{"formula": "LiSc", "sg": "P4mm", "xc": "LDA", "remark": "doubtful: it includes the strain energy of another functional's geometry", "energy measured from that of the P4/nmm ordering with an unlike-pair fraction of 17% [meV/atom]": 55.34}